Simulation summary

[r²SCAN] a-Ni69Nb24W7 (remark: a learned potential made the glass; the density missed its lab check): elastic modulus = 130.682 GPa, mean coordination by solid-angle shells = 12.110, mean bond length by solid-angle shells = 2.609 Å
[HSE06 with spin–orbit coupling] CdIn4As4Se [R3m, #160], hole carriers: maximum power factor per unit relaxation time (PF/τ) for Seebeck magnitudes ≥ 100 μV/K at 900 K = 27 ×10¹⁰ W/(m K² s)
[r2SCAN+U] Zn2V3O8 [P1, #1]: mean atomic volume = 11 Å3/atom
[r2SCAN with spin–orbit coupling] MnFe3As4 [Pm, #6]: magnetocrystalline anisotropy constant = 0.032 MJ/m³, magnetocrystalline anisotropy energy = 0.0059 meV per magnetic atom
[GW (G₀W₀@r2SCAN)] Ag2ZnSnTeS3 [Cm, #8]: theoretical VBM–CBM gap = 1.1 eV
[r2SCAN with spin–orbit coupling] Fe3Rh2Pd3 [Pmmm, #47]: Rh orbital moment for magnetization along the c axis = 0.069 Bohr magnetons, orbital magnetic moment of rhodium with spins along the a axis = 0.062 Bohr magnetons
[r²SCAN] antiperovskite Fe3SnC [Pm-3m, #221] (remark: With all its spins parallel, the crystal lies 63 meV per spin above this order in r2SCAN, which is far more than in the model. So its spins don't follow the model, and none of these values can be relied on): Curie-Weiss temperature θ_CW = -167 K
[r2SCAN with HSE06 band edges] double perovskite Sr2NdTaO6, Sr_Nd defect, at the defect's most favorable μ limit: formation energy (charge 0, Fermi level at VBM) = 1.07 eV
[r2SCAN+rVV10] Cu2CdIn2Se5 [Cm]: square root of the a-axis mean-square displacement of Cu at 298 K = 0.145 Å, rms vibrational amplitude of Cu in the b direction at 298 K = 0.138 Å, u_rms of Cu along c at 298 K = 0.153 Å, square root of the a-axis mean-square displacement of Cd at 298 K = 0.141 Å, rms vibrational amplitude of Cd in the b direction at 298 K = 0.147 Å, u_rms of Cd along c at 298 K = 0.143 Å
[G₀W₀@HSE06] wurtz-stannite Cu2CdSiS4, with r2SCAN cell and atomic positions: theoretical VBM–CBM gap = 2.7 eV [expt.: band gap 2.45 eV (orthorhombic)]
[r²SCAN] MgAuZn2 [I-4m2, #119], 197Au Mössbauer resonance: nuclear quadrupole splitting of Au = -0.50 mm/s, EFG tensor eigenvalue V_zz for Au = -4.73 ×10²¹ V/m², asymmetry parameter of the electric field gradient at Au = 0.00
[r²SCAN] MnPt2Au [P4/mmm, #123]: EFG tensor eigenvalue V_zz for Au = -9.33 ×10²¹ V/m², asymmetry parameter of the electric field gradient at Au = 0.00, magnitude of the Au quadrupole coupling constant = 123 MHz, maximum gold nuclear quadrupole resonance (NQR) frequency = 61.7 MHz
[r²SCAN] CuNiSbS4 [Imma, #74]: Curie-Weiss temperature θ_CW = -116 K
[r2SCAN with HSE06 band edges] CsTa3O6(SeO3)2 [P-3m1], W on Ta's site, site 2d at 1/3 2/3 0.3: no-phonon line energy for hole trapping by the defect in charge state -2 = 3.01 eV, Franck–Condon shift for hole capture at charge -2 = 1.39 eV, average vibrational quantum for hole capture by a center of charge -2 = 55 meV, crossing-point barrier for nonradiative multiphonon hole capture by the center in charge state -2 = 0.47 eV, emission peak energy for radiative hole capture in charge state -2 = 1.62 eV, FWHM at 300 K of the luminescence from hole capture by a centre of charge -2 = 0.73 eV
[r²SCAN] La2CoCu [P2_1/m, #11]: Curie-Weiss temperature θ_CW = -35 K
[r²SCAN] Ba3PtGa2 [C2/c]: EFG tensor eigenvalue V_zz for Pt = -39.8 ×10²¹ V/m², asymmetry parameter of the electric field gradient at Pt = 0.28
[r²SCAN] ZrRhIrSn [F-43m, #216], 193Ir Mössbauer resonance: nuclear quadrupole splitting of Ir = 0.03 mm/s, EFG tensor eigenvalue V_zz for Ir = 0.22 ×10²¹ V/m², asymmetry parameter of the electric field gradient at Ir = 0.00
[r²SCAN] Ta2MnPt9 [P4/mmm, #123]: EFG tensor eigenvalue V_zz for Ta = -0.76 ×10²¹ V/m², magnitude of the Ta quadrupole coupling constant = 58.3 MHz, maximum tantalum nuclear quadrupole resonance (NQR) frequency = 12.5 MHz
[r2SCAN with HSE06 band edges] TiGe2O6 [C2/c, #15], Al_Ti defect, at the defect's most favorable μ limit: formation energy (charge 0, Fermi level at VBM) = 1.94 eV
[r2SCAN with HSE06 band edges] K3NaTh2O6 [C2/c], Nb on Th's site, site 4e at 0 0.25 0.25, in the growth that favours it most: formation energy (charge +1, Fermi level at VBM) = -2.32 eV, formation energy (charge 0, Fermi level at VBM) = 1.97 eV, formation energy (charge -1, Fermi level at VBM) = 6.85 eV, formation energy (charge -2, Fermi level at VBM) = 12.13 eV
[r2SCAN+rVV10] film of cubic CuI (110) on Cu2O (110): interface dipole barrier = 0.82 eV
[r²SCAN] AgCuPS4 [I-4, #82]: Ag root mean square displacement (1D RMSD) at 0 K = 0.054 Å, Cu root mean square displacement (1D RMSD) at 0 K = 0.053 Å, P root mean square displacement (1D RMSD) at 0 K = 0.049 Å, S root mean square displacement (1D RMSD) at 0 K = 0.058 Å
[r²SCAN] Sc6Ru5Ir [Immm], 193Ir Mössbauer spectrum: nuclear quadrupole splitting of Ir = 0.11 mm/s
[r2SCAN with spin–orbit coupling] Y2CrFe [R3m, #160]: magnetocrystalline anisotropy constant = 0.18 MJ/m³, magnetocrystalline anisotropy energy = 0.056 meV per magnetic atom